DFT results

Task: estimate the r2SCAN meta-GGA result for intermetallic Ni₅Pt (Cmmm).
Answer: V/N 11.4 Å³ per atom

Task: estimate the r2SCAN meta-GGA result for RuGe4 (I4/mcm).
Answer: net magnetic moment μ 0.00 Bohr magnetons per atom

Q: What does r2SCAN meta-GGA give for lanthanum digermanide (P6/mmm) (spin-restricted)?
A: The mass per unit volume is 6.50 g/cm3, the cohesive energy per atom is 4.60 eV atom⁻¹ and the density of states at the Fermi level is 0.687 per eV per atom.
Measurements on LaGe2 (α-ThSi2 type, I41/amd) find a density of 7.059 g/cm³ (pycnometric).

Task: estimate the r2SCAN+rVV10 result for BiSnSe₂Br (Pnma).
Answer: formation energy -0.54 eV atom⁻¹

Task: estimate the r2SCANh result for TiBe₁₆Ge₁₅As₃₂ (P4̄).
Answer: V/N 19.7 Å³ per atom

Task: estimate the r2SCAN meta-GGA result for Ag₂VO₂(AsO₄) (P1̄).
Answer: formation energy -1.42 eV atom⁻¹

Q: What does r2SCAN meta-GGA give for copper silver silicide (Cu₇₂AgSi₂₃) (P6̄m2)?
A: The V/N is 11.7 Å³ per atom.

Q: What does r2SCAN meta-GGA give for the (100) surface plane of lithium titanium nitride (LiTi₄N₄) (I4/m)?
A: The surface energy σ is 1.56 J/m2.